According to DFT (r2SCAN), an O atom (bonded to 2 In, 1 Ga and 1 Zn; 3.54 Å from the defect) at interstitial H (charge +1; as a hydroxyl; nearest metals Ga at 2.2 Å, Zn at 2.4 Å, Ga at 2.7 Å, In at 2.8 Å and In at 2.9 Å) in amorphous 1:4:1 indium-gallium-zinc oxide (remark: not checked against measurements; a learned potential made the glass; without the cell's charged background, about 0.2 eV higher per unit of positive charge; with the core hole its sign may differ) has an initial-state O 1s binding-energy shift (relative to its element's mean in the defect-free film) of -0.20 eV and an initial-state O 1s binding-energy shift (relative to the same atom without the defect) of 0.06 eV. According to r²SCAN on HSE06 geometries, an As_Si-Zr_Si pair in α-quartz silica [P3_221] (charge 0, spin 1/2, about C1 symmetry, nucleus: O with 1 As at 1.72 Å and 1 Zr at 1.98 Å, 1.72 Å from the atom with the most spin) (remark: this charge is never the stable one; in a test radical the isotropic part was over 25% off the all-electron value) has an isotropic ¹⁷O hyperfine coupling a of -7.89 MHz and an axial ¹⁷O hyperfine coupling b (A∥ = a + 2b) of -5.38 MHz. At the DD-PBE0 on HSE06 geometries level, Pt on Zr's site in monoclinic ZrO2 [P21/c] (charge +1, spin 1/2, about C1 symmetry, nucleus: Zr with 7 O at 2.03 to 2.38 Å, 2.38 Å from the atom with the most spin) (remark: hardly checked against measurements for such a metal; the isotropic part is numerically unsure by about 3 MHz; the isotropic part lacks core polarization) shows an isotropic ⁹¹Zr hyperfine coupling a of 5.14 MHz. At the optB88-vdW//rev-vdW-DF2 level, the elementary step RuCl2(CO)2* → RuCl2(CO)* + CO* on RuAl(110) with mixed Al/Ru termination (remark: the same calculation in rev-vdW-DF2 missed its lab check; an earlier saddle may be higher) shows an activation barrier from the adsorbed reactant of 0.26 eV. According to RPBE//rev-vdW-DF2, the reaction Rh(hfac)(CO)2* → Rh(hfac)(CO)* + CO* on Rh(211) precovered with 5.6 Al per nm² (1.78 nm² cell, hfac: hexafluoroacetylacetonate) (remark: it may split as it lands) has an activation barrier from the adsorbed reactant of 0.27 eV. At the hybrid DFT (HSE06) level, B on Mg's site next to F on O's site in MgO [Fm-3m] (charge -1, spin 1/2, about Cs symmetry, nucleus: O with 6 Mg at 2.09 to 2.13 Å, 3.02 Å from the atom with the most spin, mean of 2 alike) shows a principal ¹⁷O hyperfine value (smallest in size) of -14.0 MHz, a principal ¹⁷O hyperfine value (middle in size) of -14.0 MHz, a principal ¹⁷O hyperfine value (largest in size) of -19.0 MHz and a core-polarization part of the isotropic ¹⁷O hyperfine coupling of 0.94 MHz. At the hybrid DFT (HSE06) level, the point defect Sb_Y in cubic yttria [Ia-3] (at the Y site with 6 O neighbors (average distance 2.28 Å), spin moment 0 μB in the -2 charge state and 1 μB in the -3 charge state) (remark: it has rearranged away from the named sites; one charge is never the lowest (negative U); one vibration describes it poorly; the host also self-traps holes; from an extrapolated curve; such barriers missed their lab check, and real ones can be far lower) shows a Marcus capture barrier (hole capture at charge -3) of 1.74 eV. At the DFT (r2SCAN) level, an extra La atom in amorphous Cu50Ta50 (relaxed from the largest voids, mean over sites) (remark: not checked against measurements; a learned potential made the glass) shows a solution energy (against bulk La) of 1.81 eV. According to HSE06 on r²SCAN+rVV10 geometries, GaN with dual cation substitution by Li (4.17%) and P (4.17%) in the layered-hexagonal (h-BN-type) phase, layers held planar (zero stress, one Ga44Li2P2N48 special quasirandom structure (SQS)) (remark: this method missed its lab check) has a computed band gap (counting any defect levels) of 2.49 eV. At the binary-encounter-Bethe (BEB) theory on G0W0 levels//ωB97X-D3(BJ) level, gaseous Cr(CO)5(N2) (name: pentacarbonyl(dinitrogen)chromium) (remark: not checked against measurements) shows an electron-impact ionization rate coefficient (Maxwellian electrons, kT = 2 eV) of 6.6e-16 m³/s, an electron-impact ionization rate coefficient (Maxwellian electrons, kT = 3 eV) of 4e-15 m³/s, an electron-impact ionization rate coefficient (Maxwellian electrons, kT = 5 eV) of 2.3e-14 m³/s and an electron-impact ionization rate coefficient (Maxwellian electrons, kT = 10 eV) of 1.3e-13 m³/s. According to hybrid DFT (HSE06), an Au_Si-C_i pair in diamond cubic silicon [Fd-3m] (total spin moment of 0 μB in the -1 charge state and 1 μB in the -2 charge state) (remark: the same atoms are lower as another defect; the spin is unsure; may be a broken-symmetry spin state; such values missed their lab check) has a relaxation energy (charge -1, from the geometry of charge -2) of 0.10 eV, a Huang Rhys factor (charge -1, from the geometry of charge -2) of 4.8, an effective phonon energy (charge -1, along the -1/-2 configuration coordinate) of 21 meV, a relaxation energy (charge -2, from the geometry of charge -1) of 0.10 eV, a Huang Rhys factor (charge -2, from the geometry of charge -1) of 4.6 and an effective phonon energy (charge -2, along the -1/-2 configuration coordinate) of 21 meV. According to TASK on r²SCAN geometries, GaP (F-43m) at a substitutional Si doping level of 7.7×10²⁰ cm⁻³ (Ga-site dopant fraction x = 3.12%) (non-SOC calculation, ordered array of neutral impurities, host at its undoped r2SCAN lattice constants) (remark: not checked against measurements) has a number of free electrons per dopant of 1.